Computed values

[r2SCAN+rVV10] monoclinic (P21/c) ZrO₂ with La on 6.25% and Ge on 3.12% of cation sites and compensating vacancies on 1.56% of O sites, stress-free, one quasi-random Zr29La2GeO63 cell: effective coordination number of oxygen = 3.2, mean bond length around O = 2.131 Å
[r2SCAN] β-Si3N4 (P63/m), K migration by the interstitial mechanism, path: the lowest for long-range travel along one line, charge +1 (remark: not checked against measurements): E_mig = 0.10 eV, activation volume for migration (positive when the barrier increases with pressure) = 0.1 Å3, ∂Em/∂ε_biax in the (001) plane, tensile strain positive = -14 meV/%, strain sensitivity of the diffusion (migration) barrier, ∂Em/∂ε, uniaxial stress along [100], tension positive = -4 meV/%
[DD-PBE0 on HSE06 geometries] alpha-quartz SiO₂, Re incorporated on the Si sublattice (Re_Si), charge -1, spin 2, about C2 symmetry, nucleus: Si with 4 O at 1.58 to 1.63 Å, 3.18 Å from the atom with the most spin, mean of 2 alike (remark: the ground state is unsure; the isotropic part lacks core polarization): isotropic HFCC of ²⁹Si = -5.38 MHz, b(²⁹Si) (A∥ = a + 2b) = -0.69 MHz
[r2SCAN with a full core hole] amorphous InGaZnO_x (In/Ga/Zn molar ratio 4/2/3), mean spectrum of 8 random O atoms, defect-free, quenched sample 4, 1 eV broadening, energy scale calibrated to ZnO's measured peak (remark: such values missed their lab check; a learned potential made the glass): O K-edge absorption onset at a cross section of 0.25 Mb = 531.74 eV, O K-edge absorption centroid position in the 528–548 eV window = 538.58 eV, X-ray energy at which the O K-edge absorption has its only peak = 534.5 eV
[PBE0-D3(BJ)] gas-phase reaction GeCl3(NEtMe) → GeCl3(NHMe) + C2H4 (remark: not checked against measurements): ΔH_298K for the reaction = 93.4 kJ/mol, molar reaction entropy Δ_rS_m at 298 K and 1 bar = 169 J/(mol K)
[RPBE//rev-vdW-DF2] step in which adsorbed CH₃CHO and adsorbed O react to give adsorbed CH₃CO and adsorbed OH on Mo(110) (remark: a lower path, on which other bonds change too, may exist): activation barrier from reactants adsorbed at infinite separation = 1.58 eV
[r2SCAN] interstitial oxygen in amorphous indium gallium zinc oxide (In:Ga:Zn = 5:1:6), charge 0, as a peroxide ion, with O bonded to Zn at 1.97 Å, Zn at 1.99 Å, and O bonded to In at 2.15 Å, In at 2.24 Å (remark: a learned potential made the glass): bond distance R_O–O = 1.482 Å, highest harmonic frequency from a partial Hessian of the defect atoms only = 892 cm^-1, mean QTAIM charge of those O atoms = -0.70 e
[r2SCAN] theta-Al₂O₃, Si–H complex (Si_Al–Hᵢ), in its lowest form at each charge (remark: the pair may not be bound; not checked against measurements): min eig(Pij), elastic dipole tensor, q = +2, EF − E_VBM = 0 (positive for expansion) = -4.1 eV, middle of the three eigenvalues of the elastic dipole P, charge state q = +2, Fermi level pinned at the VBM, P > 0 for expansion = 2.2 eV, P_max(q = +2, EF = E_VBM), largest eigenvalue of the elastic dipole tensor (positive = expansion) = 5.8 eV
[rev-vdW-DF2] a bilayer of MoSSe (S-Mo-Se from the bottom) on WSe2 in AbA BcB stacking, sites lettered from the bottom, anions in capitals, strained to a common lattice (remark: not checked against measurements): valence band edge Ev relative to the vacuum above the top surface = -4.759 eV, CBM energy referenced to the top-surface vacuum level = -4.019 eV
[BEEF-vdW on rescaled rev-vdW-DF2 geometries] substitutional As at the Ni site 1.7 Å below the Ni/Si-terminated NiSi(111) surface, axes b < a < c (remark: the same calculation in rev-vdW-DF2 missed its lab check on pure metals; metastable, as the impurity lies over 1 eV lower away from the site; reference state: metastable, as a structure with a displaced host atom lies over 1 eV lower): seg. energy (ref. like site at depth 4.0 Å, negative favors this site) = -0.64 eV
[LAK on r2SCAN geometries] reduced-density amorphous InGaZnO₄ (ρ = 5.53 g cm⁻³), O atom (bonded to 1 In, 2 Ga and 1 Zn; 3.93 Å from the defect) at an O vacancy holding two H (charge +2; as one H on metal and a hydroxyl; the missing O was bonded to 2 In and 1 Zn; nearest metals In at 2.1 Å, In at 2.1 Å, Zn at 2.6 Å, Zn at 3.6 Å and Zn at 3.6 Å) (remark: such values missed their lab check; a learned potential made the glass): C_Q (e²qQ/h) of ¹⁷O = 3.70 MHz
[HSE06] beta-Ga2O3 (C2/m), vacancy of O next to interstitial H, on the O site with 3 Ga neighbours at a mean 1.91 Å, net spin 1 μB at charge +2 and 0 μB at charge +1, in a metastable form at charge +1 (remark: one charge is never the lowest (negative U); the pair isn't bound at some charges; such energies were too low in their lab check): vertical PL energy, conduction band electron captured by the defect at q = +2 = 0.80 eV, optical ionization energy (vertical) for electron detrapping from charge +1 = 3.34 eV